First-principles data

compound  functional  remark  electronic reaction energy ΔEr [eV]  free energy of reaction, ΔGr, at 200 °C and a partial pressure of 1 bar for each gas [eV]  free energy of reaction, ΔGr, at 300 °C and a partial pressure of 1 bar for each gas [eV]  free energy of reaction, ΔGr, at 400 °C and a partial pressure of 1 bar for each gas [eV]
balanced reaction W(CO)6(g) + 6 HCOOH(g) ⟶ W(s) + 6 H2(g) + 6 CO(g) + 6 CO2(g)  optB88-vdW//rev-vdW-DF2  this method missed its lab check, putting depositions too far uphill  4.76  -3.28  -4.65  -6.03
reaction Ni(CH2CHCH2)Cp(g) + 77/10 O2(g) → Ni(s) + 37/5 CO2(g) + 3/5 CO(g) + 5 H2(g)  RPBE//rev-vdW-DF2  this method missed its lab check, putting depositions too far uphill  -30.42  -33.26  -33.72  -34.20